Relaxed structures from a DFT study of the reaction O-H* + WF6 → O-WF5* + HF (first ligand exchange) on amorphous Al2O3 with 7.2 OH per nm²

They can include metastable forms and reference structures, such as a clean host or a free molecule. Learned potentials proposed many of the starting structures, and made any amorphous part.

A slab (Al36F6H14O61W), relaxed in r2SCAN+rVV10 with the first 52 atoms held:
118
Lattice="10.3634 0 0 -0.0736 10.699 0 0 0 27.5" pbc="T T F"
H 0.559 4.656 6
H 9.607 0.713 6.199
H 5.632 10.403 6.731
O 0.467 5.129 6.829
O 9.748 10.666 6.761
H 9.216 6.821 7.071
O 5.081 10.394 7.52
H 5.85 3.325 7.611
H 1.074 0.032 7.696
O 8.667 6.339 7.703
O 9.895 2.857 7.856
O 7.309 9.059 7.923
O 7.394 1.112 8.008
O 5.21 2.731 8.013
O 2.407 3.369 8.13
Al 9.449 4.684 8.081
Al 1.776 5.05 8.104
O 2.843 6.349 8.106
Al 8.641 10.293 8.097
O 1.708 0.529 8.281
Al 1.059 2.227 8.485
Al 5.694 1.061 8.626
O 7.882 4.029 8.639
O 9.609 8.793 8.656
Al 8.473 2.212 8.85
Al 5.698 9.097 8.78
Al 8.071 7.672 8.858
O 3.776 9.044 9.201
Al 3.864 3.176 9.336
O 0.419 4.942 9.326
O 9.387 0.712 9.424
Al 3.141 7.388 9.432
O 4.031 1.361 9.509
O 6.329 7.542 9.528
Al 2.936 10.63 9.5
O 5.972 10.427 9.972
Al 6.879 4.149 10.114
O 0.801 2.328 10.245
O 5.134 4.168 10.174
Al 10.305 8.272 10.16
O 1.593 7.613 10.329
O 9.011 7.104 10.36
O 7.605 2.534 10.503
O 2.728 4.054 10.619
Al 0.226 0.58 10.739
O 4.096 6.629 10.674
Al 0.954 4.024 10.781
O 1.936 10.629 10.955
O 7.274 5.504 11.122
Al 5.875 6.843 11.183
O 9.971 9.604 11.252
Al 4.009 4.947 11.604
Al 5.887 10.119 11.637
Al 8.893 5.933 11.705
O 10.067 4.56 11.956
Al 8.017 1.81 12.094
Al 1.986 7.28 12.082
O 9.735 1.304 12.209
O 6.364 8.448 12.19
O 4.385 10.543 12.477
O 6.876 0.552 12.582
O 2.477 5.657 12.574
O 5.237 5.97 12.62
O 0.273 7.434 12.676
Al 2.553 10.399 12.69
O 4.489 3.6 12.801
Al 10.093 9.144 12.903
O 2.746 8.53 13.065
O 2.289 1.463 13.244
O 7.614 3.102 13.204
O 8.616 5.917 13.519
O 0.898 10.229 13.529
Al 0.399 1.211 13.732
Al 3.494 2.549 13.784
Al 6.004 3.349 13.795
Al 9.698 4.362 13.826
Al 7.058 8.513 13.868
O 8.805 8.613 13.946
Al 5.336 0.24 14.022
O 0.158 2.878 14.346
Al 2.254 5.426 14.31
Al 5.133 6.159 14.322
O 5.054 1.918 14.49
Al 9.946 7.054 14.464
O 0.549 5.52 14.559
O 2.583 3.732 14.786
O 6.49 7.154 14.805
O 6.573 9.983 14.787
O 9.368 0.807 14.91
H 1.651 3.358 14.879
O 6.033 4.726 14.927
O 3.5 6.583 14.885
Al 2.814 8.377 14.945
O 3.803 10.062 14.86
Al 7.643 5.637 15.108
O 0.97 8.045 15.183
O 8.641 4.157 15.393
Al 9.189 2.479 15.649
Al 7.99 10.629 15.684
H 3.63 10.371 15.766
F 1.553 1.161 15.939
O 8.844 6.764 15.944
H 0.919 8.172 16.144
O 7.644 1.595 16.339
H 8.537 7.615 16.333
O 2.803 8.612 16.705
O 8.315 9.365 16.822
H 6.901 1.917 16.85
O 10.273 2.455 17.138
F 3.402 0.991 17.307
H 3.568 8.526 17.271
H 8.99 9.542 17.482
F 2.322 3.107 17.71
W 1.627 1.393 17.829
F 0.324 10.69 17.751
H 10.019 3.049 17.852
F 2.303 0.383 19.223
F 0.787 2.143 19.33

A slab (Al36F6H14O61W), relaxed in r2SCAN+rVV10 with the first 52 atoms held:
118
Lattice="10.3634 0 0 -0.0736 10.699 0 0 0 27.5" pbc="T T F"
H 0.559 4.656 6
H 9.607 0.713 6.199
H 5.632 10.403 6.731
O 0.467 5.129 6.829
O 9.748 10.666 6.761
H 9.216 6.821 7.071
O 5.081 10.394 7.52
H 5.85 3.325 7.611
H 1.074 0.032 7.696
O 8.667 6.339 7.703
O 9.895 2.857 7.856
O 7.309 9.059 7.923
O 7.394 1.112 8.008
O 5.21 2.731 8.013
O 2.407 3.369 8.13
Al 9.449 4.684 8.081
Al 1.776 5.05 8.104
O 2.843 6.349 8.106
Al 8.641 10.293 8.097
O 1.708 0.529 8.281
Al 1.059 2.227 8.485
Al 5.694 1.061 8.626
O 7.882 4.029 8.639
O 9.609 8.793 8.656
Al 8.473 2.212 8.85
Al 5.698 9.097 8.78
Al 8.071 7.672 8.858
O 3.776 9.044 9.201
Al 3.864 3.176 9.336
O 0.419 4.942 9.326
O 9.387 0.712 9.424
Al 3.141 7.388 9.432
O 4.031 1.361 9.509
O 6.329 7.542 9.528
Al 2.936 10.63 9.5
O 5.972 10.427 9.972
Al 6.879 4.149 10.114
O 0.801 2.328 10.245
O 5.134 4.168 10.174
Al 10.305 8.272 10.16
O 1.593 7.613 10.329
O 9.011 7.104 10.36
O 7.605 2.534 10.503
O 2.728 4.054 10.619
Al 0.226 0.58 10.739
O 4.096 6.629 10.674
Al 0.954 4.024 10.781
O 1.936 10.629 10.955
O 7.274 5.504 11.122
Al 5.875 6.843 11.183
O 9.971 9.604 11.252
Al 4.009 4.947 11.604
Al 5.887 10.116 11.64
Al 8.891 5.931 11.7
O 10.056 4.547 11.949
Al 8.016 1.817 12.092
Al 1.993 7.267 12.077
O 9.743 1.32 12.219
O 6.377 8.451 12.198
O 4.39 10.53 12.502
O 6.878 0.555 12.579
O 2.491 5.659 12.581
O 5.232 5.978 12.623
O 0.277 7.423 12.659
Al 2.554 10.412 12.682
O 4.518 3.567 12.77
Al 10.098 9.124 12.893
O 2.737 8.543 13.048
O 7.63 3.124 13.179
O 2.317 1.425 13.338
O 8.614 5.922 13.507
O 0.884 10.22 13.531
Al 0.396 1.197 13.733
Al 3.497 2.594 13.845
Al 6.013 3.336 13.789
Al 9.671 4.353 13.809
Al 7.075 8.512 13.883
O 8.825 8.605 13.95
Al 5.376 0.239 14.026
O 0.314 2.916 14.323
Al 2.271 5.365 14.324
Al 5.135 6.15 14.327
Al 9.964 7.033 14.445
O 5.073 1.904 14.497
O 0.548 5.504 14.527
H 1.235 3.25 14.661
O 2.652 3.759 14.809
O 6.494 7.151 14.812
O 6.637 10.001 14.794
O 9.393 0.933 14.942
O 6.048 4.723 14.918
O 3.498 6.607 14.9
Al 2.831 8.361 14.888
O 3.903 9.933 14.925
Al 7.65 5.631 15.1
O 1.013 8.015 15.179
O 8.653 4.131 15.341
Al 8.053 10.655 15.698
Al 9.167 2.515 15.893
O 8.869 6.744 15.931
H 3.913 10.208 15.857
H 0.812 8.174 16.117
H 8.594 7.592 16.346
O 7.616 1.559 16.41
F 1.571 10.442 16.524
O 3.025 8.456 16.788
O 8.479 9.387 16.791
H 7.07 1.732 17.177
H 3.146 7.595 17.203
O 10.182 2.516 17.267
H 9.122 9.549 17.486
H 0.208 3.319 17.606
F 3.681 10.678 17.621
F 0.811 8.395 17.905
W 2.125 9.765 18.19
F 0.538 10.574 18.698
F 2.851 8.395 19.214
F 2.69 0.007 19.706

A slab (Al36F6H14O61W), relaxed in r2SCAN+rVV10 with the first 52 atoms held:
118
Lattice="10.3634 0 0 -0.0736 10.699 0 0 0 27.5" pbc="T T F"
H 0.559 4.656 6
H 9.607 0.713 6.198
H 5.632 10.403 6.731
O 0.467 5.129 6.828
O 9.748 10.666 6.761
H 9.216 6.821 7.071
O 5.081 10.394 7.52
H 5.85 3.325 7.611
H 1.074 0.032 7.696
O 8.667 6.339 7.703
O 9.895 2.857 7.856
O 7.309 9.059 7.923
O 7.394 1.112 8.008
O 5.21 2.731 8.013
O 2.407 3.369 8.13
Al 9.449 4.684 8.081
Al 1.776 5.05 8.104
O 2.843 6.349 8.106
Al 8.641 10.293 8.097
O 1.708 0.529 8.281
Al 1.059 2.227 8.485
Al 5.694 1.061 8.626
O 7.882 4.029 8.639
O 9.609 8.793 8.656
Al 8.473 2.212 8.85
Al 5.698 9.097 8.78
Al 8.071 7.672 8.858
O 3.776 9.044 9.201
Al 3.864 3.176 9.336
O 0.419 4.942 9.326
O 9.387 0.712 9.424
Al 3.141 7.388 9.432
O 4.031 1.361 9.509
O 6.329 7.542 9.528
Al 2.936 10.63 9.5
O 5.972 10.427 9.972
Al 6.879 4.149 10.114
O 0.801 2.328 10.245
O 5.134 4.168 10.174
Al 10.305 8.272 10.16
O 1.593 7.613 10.329
O 9.011 7.104 10.36
O 7.605 2.534 10.503
O 2.728 4.054 10.619
Al 0.226 0.58 10.739
O 4.096 6.629 10.674
Al 0.954 4.024 10.782
O 1.936 10.629 10.955
O 7.274 5.504 11.122
Al 5.875 6.843 11.183
O 9.971 9.604 11.252
Al 4.009 4.947 11.604
Al 5.886 10.112 11.637
Al 8.891 5.93 11.701
O 10.059 4.548 11.951
Al 8.015 1.817 12.092
Al 1.993 7.266 12.078
O 9.743 1.321 12.222
O 6.378 8.45 12.199
O 4.389 10.532 12.498
O 6.877 0.552 12.578
O 2.495 5.661 12.585
O 5.232 5.979 12.625
O 0.28 7.427 12.661
Al 2.553 10.414 12.677
O 4.521 3.565 12.766
Al 10.101 9.127 12.894
O 2.736 8.546 13.047
O 7.624 3.123 13.174
O 2.321 1.424 13.338
O 8.617 5.925 13.508
O 0.885 10.225 13.531
Al 0.4 1.203 13.735
Al 3.5 2.594 13.843
Al 6.013 3.338 13.787
Al 9.684 4.36 13.815
Al 7.079 8.512 13.884
Al 5.388 0.241 14.015
O 8.828 8.609 13.951
O 0.322 2.921 14.327
Al 2.275 5.365 14.33
Al 5.137 6.153 14.329
Al 9.965 7.039 14.449
O 5.076 1.902 14.497
O 0.555 5.517 14.526
H 1.24 3.253 14.677
O 2.662 3.761 14.807
O 6.495 7.153 14.813
O 6.646 10.004 14.792
O 6.048 4.724 14.918
O 3.499 6.613 14.904
Al 2.836 8.362 14.884
O 3.941 9.902 14.922
O 9.409 0.936 14.958
Al 7.654 5.629 15.101
O 1.012 8.036 15.186
O 8.656 4.13 15.334
Al 8.054 10.662 15.695
Al 9.175 2.528 15.908
O 8.868 6.748 15.928
H 3.99 10.159 15.857
H 0.798 8.241 16.11
H 8.583 7.591 16.342
O 7.615 1.564 16.406
F 1.723 10.521 16.512
O 3.01 8.46 16.798
O 8.474 9.394 16.791
H 7.006 1.754 17.121
H 3.131 7.602 17.218
O 10.186 2.693 17.268
H 9.136 9.521 17.475
F 3.842 10.639 17.628
H 0.122 1.962 17.805
F 0.78 8.616 17.957
W 2.235 9.826 18.193
F 0.826 0.168 18.661
F 2.848 8.393 19.202
F 2.793 10.69 19.731

A slab (Al36F5H13O61W), relaxed in r2SCAN+rVV10 with the first 52 atoms held:
116
Lattice="10.3634 0 0 -0.0736 10.699 0 0 0 27.5" pbc="T T F"
H 0.559 4.656 6
H 9.607 0.713 6.199
H 5.632 10.403 6.731
O 0.467 5.129 6.829
O 9.748 10.666 6.761
H 9.216 6.821 7.071
O 5.081 10.394 7.52
H 5.85 3.325 7.611
H 1.074 0.032 7.696
O 8.667 6.339 7.703
O 9.895 2.857 7.856
O 7.309 9.059 7.923
O 7.394 1.112 8.008
O 5.21 2.731 8.013
O 2.407 3.369 8.13
Al 9.449 4.684 8.081
Al 1.776 5.05 8.104
O 2.843 6.349 8.106
Al 8.641 10.293 8.097
O 1.708 0.529 8.281
Al 1.059 2.227 8.485
Al 5.694 1.061 8.626
O 7.882 4.029 8.639
O 9.609 8.793 8.656
Al 8.473 2.212 8.85
Al 5.698 9.097 8.78
Al 8.071 7.672 8.858
O 3.776 9.044 9.201
Al 3.864 3.176 9.336
O 0.419 4.942 9.326
O 9.387 0.712 9.424
Al 3.141 7.388 9.432
O 4.031 1.361 9.509
O 6.329 7.542 9.528
Al 2.936 10.63 9.5
O 5.972 10.427 9.972
Al 6.879 4.149 10.114
O 0.801 2.328 10.245
O 5.134 4.168 10.174
Al 10.305 8.272 10.16
O 1.593 7.613 10.329
O 9.011 7.104 10.36
O 7.605 2.534 10.503
O 2.728 4.054 10.619
Al 0.226 0.58 10.739
O 4.096 6.629 10.674
Al 0.954 4.024 10.781
O 1.936 10.629 10.955
O 7.274 5.504 11.122
Al 5.875 6.843 11.183
O 9.971 9.604 11.252
Al 4.009 4.947 11.604
Al 5.885 10.119 11.638
Al 8.893 5.933 11.706
O 10.069 4.559 11.96
Al 8.014 1.807 12.093
Al 1.986 7.282 12.081
O 9.735 1.311 12.206
O 6.362 8.447 12.187
O 4.385 10.545 12.484
O 6.882 0.543 12.583
O 2.474 5.657 12.569
O 5.239 5.967 12.617
O 0.276 7.441 12.68
Al 2.551 10.401 12.693
O 4.489 3.598 12.802
Al 10.094 9.149 12.904
O 2.747 8.531 13.064
O 2.28 1.471 13.231
O 7.608 3.088 13.212
O 8.621 5.927 13.516
O 0.896 10.236 13.533
Al 0.397 1.22 13.723
Al 3.488 2.548 13.782
Al 5.999 3.345 13.802
Al 9.708 4.371 13.832
Al 7.058 8.513 13.863
O 8.805 8.625 13.948
Al 5.329 0.236 14.033
Al 2.256 5.425 14.305
Al 5.135 6.155 14.318
O 0.162 2.88 14.371
O 5.044 1.915 14.495
Al 9.951 7.062 14.468
O 0.554 5.527 14.56
O 2.583 3.734 14.782
O 6.489 7.154 14.801
O 6.569 9.976 14.791
O 9.369 0.813 14.904
H 1.65 3.358 14.875
O 6.034 4.726 14.927
O 3.503 6.575 14.874
Al 2.821 8.365 14.942
O 3.791 10.066 14.862
Al 7.643 5.647 15.106
O 0.976 8.051 15.189
O 8.637 4.17 15.378
Al 9.139 2.491 15.638
Al 7.995 10.623 15.673
H 3.595 10.342 15.773
O 8.846 6.772 15.941
F 1.818 1.184 16.014
H 0.932 8.17 16.151
O 7.612 1.593 16.303
H 8.549 7.618 16.344
O 2.845 8.574 16.696
O 8.357 9.392 16.831
H 6.928 1.893 16.902
O 10.197 2.359 17.127
H 3.607 8.477 17.265
H 9.052 9.574 17.469
F 2.282 3.185 17.728
W 1.301 1.616 17.802
F 0.427 10.631 17.961
F 2.936 0.755 18.19
F 0.953 1.914 19.583

A slab (Al36F5H13O61W), relaxed in r2SCAN+rVV10 with the first 52 atoms held:
116
Lattice="10.3634 0 0 -0.0736 10.699 0 0 0 27.5" pbc="T T F"
H 0.559 4.656 6
H 9.607 0.713 6.199
H 5.632 10.403 6.731
O 0.467 5.129 6.829
O 9.748 10.666 6.761
H 9.216 6.821 7.071
O 5.081 10.394 7.52
H 5.85 3.325 7.611
H 1.074 0.032 7.696
O 8.667 6.339 7.703
O 9.895 2.857 7.856
O 7.309 9.059 7.923
O 7.394 1.112 8.008
O 5.21 2.731 8.013
O 2.407 3.369 8.13
Al 9.449 4.684 8.081
Al 1.776 5.05 8.104
O 2.843 6.349 8.106
Al 8.641 10.293 8.097
O 1.708 0.529 8.281
Al 1.059 2.227 8.485
Al 5.694 1.061 8.626
O 7.882 4.029 8.639
O 9.609 8.793 8.656
Al 8.473 2.212 8.85
Al 5.698 9.097 8.78
Al 8.071 7.672 8.858
O 3.776 9.044 9.201
Al 3.864 3.176 9.336
O 0.419 4.942 9.326
O 9.387 0.712 9.424
Al 3.141 7.388 9.432
O 4.031 1.361 9.509
O 6.329 7.542 9.528
Al 2.936 10.63 9.5
O 5.972 10.427 9.972
Al 6.879 4.149 10.114
O 0.801 2.328 10.245
O 5.134 4.168 10.174
Al 10.305 8.272 10.16
O 1.593 7.613 10.329
O 9.011 7.104 10.36
O 7.605 2.534 10.503
O 2.728 4.054 10.619
Al 0.226 0.58 10.739
O 4.096 6.629 10.674
Al 0.954 4.024 10.781
O 1.936 10.629 10.955
O 7.274 5.504 11.122
Al 5.875 6.843 11.183
O 9.971 9.604 11.252
Al 4.009 4.947 11.604
Al 5.893 10.116 11.64
Al 8.889 5.932 11.704
O 10.062 4.555 11.957
Al 8.01 1.819 12.093
Al 1.988 7.261 12.075
O 9.74 1.328 12.208
O 6.378 8.446 12.192
O 4.391 10.522 12.498
O 6.887 0.548 12.58
O 2.481 5.65 12.574
O 5.234 5.974 12.62
O 0.28 7.434 12.675
Al 2.553 10.409 12.691
O 4.513 3.571 12.772
Al 10.097 9.132 12.896
O 2.737 8.535 13.042
O 7.615 3.119 13.181
O 2.306 1.436 13.319
O 8.622 5.934 13.514
O 0.878 10.233 13.54
Al 0.384 1.213 13.716
Al 3.486 2.597 13.833
Al 6.005 3.333 13.793
Al 9.694 4.38 13.822
Al 7.069 8.51 13.876
Al 5.343 0.237 14.031
O 8.82 8.624 13.957
O 0.313 2.926 14.33
Al 2.277 5.362 14.321
Al 5.138 6.143 14.325
O 5.054 1.903 14.496
O 0.562 5.538 14.546
Al 9.967 7.059 14.472
H 1.246 3.252 14.665
O 2.637 3.752 14.806
O 6.493 7.149 14.805
O 6.592 9.986 14.79
O 9.369 0.936 14.912
O 6.049 4.72 14.92
O 3.498 6.602 14.865
Al 2.839 8.335 14.878
O 3.787 9.998 14.902
Al 7.65 5.634 15.101
O 1.008 8.083 15.208
O 8.663 4.143 15.34
Al 8.021 10.664 15.668
H 3.649 10.397 15.782
Al 9.146 2.513 15.877
O 8.859 6.757 15.938
H 0.755 8.491 16.054
O 7.575 1.572 16.361
H 8.57 7.6 16.352
O 3.05 8.429 16.752
O 8.462 9.409 16.77
H 7.037 1.744 17.135
O 10.122 2.421 17.271
F 3.229 0.179 17.41
H 9.111 9.594 17.455
H 0.27 3.141 17.632
F 0.887 9.374 17.706
W 2.7 9.246 18.288
F 4.403 9.179 18.986
F 2.258 7.751 19.268
F 2.124 10.386 19.653

A slab (Al36F5H13O61W), relaxed in r2SCAN+rVV10 with the first 52 atoms held:
116
Lattice="10.3634 0 0 -0.0736 10.699 0 0 0 27.5" pbc="T T F"
H 0.559 4.656 6
H 9.607 0.713 6.199
H 5.632 10.403 6.731
O 0.467 5.129 6.829
O 9.748 10.666 6.761
H 9.216 6.821 7.071
O 5.081 10.394 7.52
H 5.85 3.325 7.611
H 1.074 0.032 7.696
O 8.667 6.339 7.703
O 9.895 2.857 7.856
O 7.309 9.059 7.923
O 7.394 1.112 8.008
O 5.21 2.731 8.013
O 2.407 3.369 8.13
Al 9.449 4.684 8.081
Al 1.776 5.05 8.104
O 2.843 6.349 8.106
Al 8.641 10.293 8.097
O 1.708 0.529 8.281
Al 1.059 2.227 8.485
Al 5.694 1.061 8.626
O 7.882 4.029 8.639
O 9.609 8.793 8.656
Al 8.473 2.212 8.85
Al 5.698 9.097 8.78
Al 8.071 7.672 8.858
O 3.776 9.044 9.201
Al 3.864 3.176 9.336
O 0.419 4.942 9.326
O 9.387 0.712 9.424
Al 3.141 7.388 9.432
O 4.031 1.361 9.509
O 6.329 7.542 9.528
Al 2.936 10.63 9.5
O 5.972 10.427 9.972
Al 6.879 4.149 10.114
O 0.801 2.328 10.245
O 5.134 4.168 10.174
Al 10.305 8.272 10.16
O 1.593 7.613 10.329
O 9.011 7.104 10.36
O 7.605 2.534 10.503
O 2.728 4.054 10.619
Al 0.226 0.58 10.739
O 4.096 6.629 10.674
Al 0.954 4.024 10.781
O 1.936 10.629 10.955
O 7.274 5.504 11.122
Al 5.875 6.843 11.183
O 9.971 9.604 11.252
Al 4.009 4.947 11.604
Al 5.895 10.112 11.638
Al 8.889 5.932 11.704
O 10.063 4.554 11.957
Al 8.009 1.819 12.092
Al 1.987 7.259 12.075
O 9.739 1.325 12.214
O 6.38 8.446 12.194
O 4.393 10.523 12.492
O 6.886 0.547 12.58
O 2.486 5.651 12.579
O 5.233 5.976 12.622
O 0.278 7.433 12.671
Al 2.556 10.409 12.689
O 4.516 3.568 12.767
Al 10.1 9.131 12.895
O 2.738 8.535 13.039
O 7.612 3.117 13.177
O 2.311 1.434 13.322
O 8.622 5.935 13.513
O 0.882 10.233 13.538
Al 0.393 1.215 13.717
Al 3.489 2.6 13.833
Al 6.006 3.336 13.79
Al 9.701 4.383 13.824
Al 7.072 8.511 13.878
Al 5.354 0.242 14.019
O 8.822 8.628 13.958
O 0.319 2.928 14.329
Al 2.279 5.364 14.33
Al 5.138 6.147 14.327
O 5.058 1.904 14.496
O 0.564 5.543 14.541
Al 9.965 7.058 14.471
H 1.246 3.254 14.678
O 2.646 3.755 14.804
O 6.493 7.152 14.807
O 6.598 9.993 14.789
O 9.402 0.931 14.946
O 6.049 4.721 14.919
O 3.499 6.611 14.874
Al 2.837 8.339 14.873
O 3.799 9.99 14.895
Al 7.652 5.63 15.101
O 1.006 8.087 15.2
O 8.663 4.139 15.333
Al 8.023 10.67 15.669
H 3.663 10.4 15.77
Al 9.171 2.526 15.891
O 8.857 6.757 15.934
H 0.742 8.53 16.023
H 8.558 7.597 16.347
O 7.593 1.581 16.364
O 3.018 8.464 16.764
O 8.438 9.408 16.775
H 6.979 1.785 17.071
O 10.174 2.669 17.258
F 3.237 0.231 17.37
H 9.106 9.558 17.447
F 0.86 9.523 17.612
H 0.196 1.958 17.766
W 2.649 9.324 18.268
F 4.32 9.24 19.029
F 2.11 7.878 19.266
F 2.042 10.52 19.578

A slab (Al36F5H13O61W), relaxed in r2SCAN+rVV10 with the first 52 atoms held:
116
Lattice="10.3634 0 0 -0.0736 10.699 0 0 0 27.5" pbc="T T F"
H 0.559 4.656 6
H 9.607 0.713 6.198
H 5.632 10.403 6.731
O 0.467 5.129 6.828
O 9.748 10.666 6.761
H 9.216 6.821 7.071
O 5.081 10.394 7.52
H 5.85 3.325 7.611
H 1.074 0.032 7.696
O 8.667 6.339 7.703
O 9.895 2.857 7.856
O 7.309 9.059 7.923
O 7.394 1.112 8.008
O 5.21 2.731 8.013
O 2.407 3.369 8.13
Al 9.449 4.684 8.081
Al 1.776 5.05 8.104
O 2.843 6.349 8.106
Al 8.641 10.293 8.097
O 1.708 0.529 8.281
Al 1.059 2.227 8.485
Al 5.694 1.061 8.626
O 7.882 4.029 8.639
O 9.609 8.793 8.656
Al 8.473 2.212 8.85
Al 5.698 9.097 8.78
Al 8.071 7.672 8.858
O 3.776 9.044 9.201
Al 3.864 3.176 9.336
O 0.419 4.942 9.326
O 9.387 0.712 9.424
Al 3.141 7.388 9.432
O 4.031 1.361 9.509
O 6.329 7.542 9.528
Al 2.936 10.63 9.5
O 5.972 10.427 9.972
Al 6.879 4.149 10.114
O 0.801 2.328 10.245
O 5.134 4.168 10.174
Al 10.305 8.272 10.16
O 1.593 7.613 10.329
O 9.011 7.104 10.36
O 7.605 2.534 10.503
O 2.728 4.054 10.619
Al 0.226 0.58 10.739
O 4.096 6.629 10.674
Al 0.954 4.024 10.782
O 1.936 10.629 10.955
O 7.274 5.504 11.122
Al 5.875 6.843 11.183
O 9.971 9.604 11.252
Al 4.009 4.947 11.604
Al 5.882 10.122 11.64
Al 8.893 5.933 11.705
O 10.07 4.56 11.961
Al 8.014 1.807 12.093
Al 1.989 7.283 12.08
O 9.736 1.315 12.204
O 6.362 8.448 12.188
O 4.383 10.549 12.491
O 6.886 0.542 12.58
O 2.472 5.655 12.563
O 5.235 5.97 12.619
O 0.278 7.44 12.678
Al 2.548 10.404 12.688
O 4.489 3.598 12.804
Al 10.098 9.148 12.904
O 2.75 8.532 13.065
O 2.281 1.471 13.23
O 7.61 3.09 13.211
O 8.623 5.929 13.517
O 0.896 10.24 13.531
Al 0.397 1.225 13.719
Al 3.494 2.541 13.783
Al 6.001 3.343 13.803
Al 9.708 4.375 13.833
Al 7.061 8.514 13.863
O 8.809 8.623 13.949
Al 5.327 0.228 14.045
Al 2.256 5.413 14.295
Al 5.134 6.154 14.322
O 0.166 2.885 14.371
O 5.05 1.913 14.495
Al 9.952 7.064 14.469
O 0.558 5.534 14.56
O 2.585 3.728 14.78
O 6.491 7.152 14.796
O 6.581 9.977 14.792
O 9.374 0.819 14.901
H 1.653 3.351 14.872
O 6.034 4.726 14.927
O 3.494 6.562 14.877
Al 2.844 8.362 14.94
O 3.813 10.055 14.879
Al 7.641 5.649 15.106
O 0.981 8.065 15.184
O 8.636 4.172 15.376
Al 9.139 2.494 15.638
Al 8.003 10.626 15.673
H 3.741 10.222 15.837
O 8.848 6.771 15.942
F 1.835 1.217 16.035
H 0.839 8.401 16.079
O 7.614 1.592 16.303
H 8.557 7.614 16.352
O 3.049 8.628 16.673
O 8.406 9.4 16.824
H 6.931 1.886 16.906
O 10.187 2.365 17.13
H 2.985 7.926 17.318
H 9.059 9.61 17.496
F 2.239 3.258 17.736
W 1.307 1.658 17.813
F 0.477 10.648 17.972
F 2.96 0.856 18.228
F 0.931 1.95 19.59

A slab (Al36F5H13O61W), relaxed in r2SCAN+rVV10 with the first 52 atoms held:
116
Lattice="10.3634 0 0 -0.0736 10.699 0 0 0 27.5" pbc="T T F"
H 0.559 4.656 6
H 9.607 0.713 6.199
H 5.632 10.403 6.731
O 0.467 5.129 6.829
O 9.748 10.666 6.761
H 9.216 6.821 7.071
O 5.081 10.394 7.52
H 5.85 3.325 7.611
H 1.074 0.032 7.696
O 8.667 6.339 7.703
O 9.895 2.857 7.856
O 7.309 9.059 7.923
O 7.394 1.112 8.008
O 5.21 2.731 8.013
O 2.407 3.369 8.13
Al 9.449 4.684 8.081
Al 1.776 5.05 8.104
O 2.843 6.349 8.106
Al 8.641 10.293 8.097
O 1.708 0.529 8.281
Al 1.059 2.227 8.485
Al 5.694 1.061 8.626
O 7.882 4.029 8.639
O 9.609 8.793 8.656
Al 8.473 2.212 8.85
Al 5.698 9.097 8.78
Al 8.071 7.672 8.858
O 3.776 9.044 9.201
Al 3.864 3.176 9.336
O 0.419 4.942 9.326
O 9.387 0.712 9.424
Al 3.141 7.388 9.432
O 4.031 1.361 9.509
O 6.329 7.542 9.528
Al 2.936 10.63 9.5
O 5.972 10.427 9.972
Al 6.879 4.149 10.114
O 0.801 2.328 10.245
O 5.134 4.168 10.174
Al 10.305 8.272 10.16
O 1.593 7.613 10.329
O 9.011 7.104 10.36
O 7.605 2.534 10.503
O 2.728 4.054 10.619
Al 0.226 0.58 10.739
O 4.096 6.629 10.674
Al 0.954 4.024 10.781
O 1.936 10.629 10.955
O 7.274 5.504 11.122
Al 5.875 6.843 11.183
O 9.971 9.604 11.252
Al 4.009 4.947 11.604
Al 8.885 5.903 11.686
Al 5.96 10.154 11.68
O 10.015 4.498 11.903
Al 8.124 1.825 12.053
Al 1.919 7.317 12.083
O 9.827 1.286 12.236
O 6.34 8.413 12.171
O 2.308 5.694 12.403
O 5.302 5.857 12.549
O 4.416 10.505 12.543
O 7.098 0.511 12.554
Al 2.556 10.33 12.686
O 0.189 7.49 12.757
Al 9.974 9.186 12.93
O 2.793 8.472 13.073
O 3.847 4.018 13.218
O 7.902 3.09 13.259
O 2.373 1.372 13.418
O 8.695 5.894 13.524
O 0.918 10.147 13.48
Al 0.509 1.142 13.748
Al 9.661 4.203 13.74
Al 6.916 8.4 13.871
Al 3.481 2.551 14.037
O 8.582 9.049 13.993
Al 2.438 5.055 14.069
Al 5.076 0.103 14.198
Al 5.159 5.773 14.248
O 5.076 1.865 14.435
O 0.164 2.777 14.362
O 0.696 5.275 14.423
Al 10.209 6.795 14.442
Al 6.651 2.833 14.536
O 6.479 6.938 14.734
O 3.542 6.333 14.758
O 6.354 9.851 14.755
Al 2.925 8.098 14.91
O 6.177 4.496 14.993
O 3.618 9.984 15.006
O 9.7 0.645 15.095
Al 7.703 5.574 15.073
Al 8.012 10.587 15.1
O 2.585 3.557 15.243
O 1.085 7.886 15.225
H 1.671 3.273 15.414
O 8.707 4.108 15.446
O 7.511 1.633 15.528
Al 9.19 2.352 15.543
O 8.962 6.749 15.797
H 3.672 9.923 15.981
H 0.947 8.123 16.153
O 3.292 8.281 16.643
H 9.218 6.858 16.715
O 8.144 9.824 16.791
H 3.457 7.51 17.183
O 9.867 2.384 17.292
H 9.875 1.556 17.828
H 9.63 3.133 17.849
F 10.12 8.387 17.786
F 7.693 7.685 18.358
W 8.586 9.306 18.415
F 9.736 0.174 18.639
F 7.162 10.13 19.243
F 9.235 8.871 20.128
